Mg-Zr compound MgZr2, (10-11) slab, ~14 Å thick by WC => DOS within ~0.2 eV of EF 0.910 states/eV per atom
Ru-Co-Ag compound RuCo2Ag (space group P3m1), (11-20) slab, film 3.9 angstroms in thickness by r2SCAN+rVV10 => DOS within ~0.2 eV of EF 0.739 states/eV per atom, electron spin polarization in an energy window around EF -49.37 %, largest single-site spin moment (m_max) 2.194 μB